Calculated properties

Crystal & Symmetry & Case & Theory & Remark & Result \\
\hline
BN & F-43m & Cr migration by the interstitial mechanism, path: the lowest for long-range travel, charge 0 & r2SCAN & not checked against measurements & lowest eigenvalue of the saddle-point elastic dipole tensor relative to the orientation-averaged ground state (positive for lattice expansion) -29.1 eV; intermediate principal value of the saddle-point elastic dipole tensor relative to the orientation-averaged ground state (positive = expansive) 3.8 eV; largest principal value of the saddle-point elastic dipole tensor relative to the orientationally averaged ground-state dipole tensor (positive for lattice expansion) 44.6 eV \\
amorphous HfO2 with 6.7 OH per nm² & - & C atom (in a molecule with no bond to the surface; bonded to 3 C and Ru; one of 2 alike) of intact adsorbed Ru(EtCp)2, coverage 0.84 per nm² & HSE06 ΔSCF on r2SCAN+rVV10 geometries & its lab check passed, but had no case like this; one small patch, and a learned potential made the glass & C 1s binding energy (referenced to the vacuum level of the adsorbate-free surface, calibrated to one measured line) 289.39 eV \\
amorphous Zn$_{2}$SiO$_{4}$ with one added Ni atom & - & +1 charge state, Fermi level at the middle of the gap, averaged over supercells using the most stable site in each & HSE06 on r2SCAN geometries & not checked against measurements; a learned potential made the glass & formation energy with μ_Ni set to the energy of an isolated Ni atom -3.61 eV \\
NH$_{3}$* dissociating to NH$_{2}$* + H* on Ru(0001) at 1.9 Me-amd/nm² & - & 1.59 nm² cell, Me-amd: N,N'-dimethylacetamidinate & r2SCAN+rVV10//rev-vdW-DF2 & not checked against measurements & reaction energy E$_{rxn}$, non-interacting separate adsorbates -0.08 eV \\
WZ Zn$_{0.67}$Mg$_{0.33}$O(0001) between B-terminated ZrB$_{2}$(0001) plates with no voltage across them & - & 8 cation planes thick, ordered alloy with zigzag chains of the rarer cation, AlB2-type ZrB2 strained to fit the film, abrupt single-domain model, at the interface that the polarization points toward & r2SCAN+rVV10 & not checked against measurements & areal number density of film Zn to electrode B contacts 7.3 per nm²; minimum Zn(film)–B(electrode) interatomic distance d$_{min}$ 2.20 Å; average Zn(film)–B(electrode) contact distance 2.20 Å; areal number density of film Mg to electrode B contacts 3.7 per nm²; minimum Mg(film)–B(electrode) interatomic distance d$_{min}$ 2.39 Å; average Mg(film)–B(electrode) contact distance 2.39 Å \\
reaction Ir(MeCp)(chd)* → Ir(MeCp)* + chd* on Ir(211) precovered with 5.5 H per nm² & - & 1.82 nm² cell, chd: 1,3-cyclohexadiene & r2SCAN+rVV10//rev-vdW-DF2 & the same calculation in rev-vdW-DF2 missed its lab check on clean surfaces' barriers; the clean surface's value is doubtful & ΔΔE_TS (covered − clean, each vs. gas phase) 1.24 eV \\
HfH(NH)Cl adsorbed on Hf/N-terminated HfN(100) & - & - & rev-vdW-DF2 & - & Hf–H bond distance in the adsorbate 1.96 Å; Hf–N bond distance in the adsorbate 1.96 Å; N–H bond distance in the adsorbate 1.02 Å \\
Mg substituting for Al at the Σ5 (310)[001] symmetric tilt grain boundary in θ-CuAl2 & - & 2.2 solute atoms/nm² & PBEsol + Landauer transport & the same calculation in r2SCAN missed its lab check on pure metals' clean boundaries; may include another fault beside the boundary; may not be converged & increase in resistance-area product over the clean boundary 0.109 fΩ m²; AR 0.556 fΩ m²; ⟨R⟩, average electron reflection probability 34.7 %; Landauer conductance per unit cross-sectional area 0.6240 ×10¹⁵ S/m² \\
*BH$_{3}$ → *BH$_{2}$ + *H over Pt(111) & - & - & rev-vdW-DF2 & this method missed its lab check; the saddle is mainly another motion than the bond's breaking; further bonds break past the saddle & activation barrier relative to the adsorbed reactant 0.01 eV; saddle-point energy with respect to the gaseous reactant -2.37 eV \\
aqueous cleavage of the Si-H bond of Si-H at a corner of a ten-atom cage cut from silicon and capped with H, as on a (111) face (a cluster model of silicon) by NH2O⁻ & - & plus 3 explicit H2O, etchant conc. 1 M, proceeding associatively & ωB97M-V/SMD//B3LYP-D4 & this method missed its lab check & Gibbs free energy of the product complex relative to the separated reactants at 25 °C 0.3 kJ mol⁻¹ \\
rock salt GaN with Li on 8.33% of the cation sites and Ti on 16.7% of the cation sites & - & stress-free, one quasi-random Ga36Ti8Li4N48 cell & r2SCAN+rVV10 & - & effective coordination number of gallium 5.8; average bond length of Ga 2.098 Å; effective coordination number of lithium 6.0; average bond length of Li 2.204 Å; effective coordination number of titanium 5.5; average bond length of Ti 2.059 Å \\
HCO adsorbed on the Mo(321) surface at an ethylbenzene precoverage of 1.2 nm⁻² & - & 1.67 nm² cell, PhEt: ethylbenzene & rev-vdW-DF2 & this method missed its lab check on clean surfaces & ΔE$_{f}$ (vs. CH$_{4}$(g), H$_{2}$O(g), H$_{2}$(g)) 0.20 eV \\
AlMo$_{3}$ & Pm$\bar{3}$n, cubic & Ta diffusing by the vacancy mechanism, substitutional on the Mo site, paired with V_Mo & r2SCAN & not checked against measurements; an upper bound; activation energies built on it missed their lab check & activation energy for migration in the [100] direction 3.72 eV; upper bound on the barrier to 3D long-range migration, E$_{m}$ 3.79 eV; highest saddle-point energy for solute jumps, relative to the most stable solute–vacancy pair 3.55 eV \\
SiO$_{2}$(101) (α-cristobalite, 4.9 single silanols/nm²) & - & band of the O-H stretch of OH bonded to Hf and Si (one mode per cell) at the reacting site after the step Hf-O-H* + SiMe3(NMe2) → Hf-O-SiMe3* + HNMe2 (earlier: HfCl4 binds at O-H and loses Cl as HCl, then H2O replaces the grafted group's Cl with OH, releasing HCl (three times)), in-plane cell area of 1.6 nm² & r2SCAN+rVV10 & not checked against measurements; the product may have lower forms & IR intensity per cell with the field normal to the surface 11 km/mol \\
a free-standing (010) film of 6 cation layers cut from polar orthorhombic (Pca21) HfO2 & - & polar axis c, 2×1 cell, bare, doped with 1 Si for Hf per 53 Å² cell, dopants in the middle layers & LDA on r2SCAN+rVV10 geometries & not checked against measurements & solution energy with α-cristobalite consumed and monoclinic HfO$_{2}$ released 0.899 eV per Si \\
Ta$_{4}$N$_{5}$ & I4/m, tetragonal & Au$_\text{Ta}$ & optB86b-vdW on r2SCAN geometries & not checked against measurements & dissolution energy of Au with elemental bulk Au and Ta as reference states 6.49 eV \\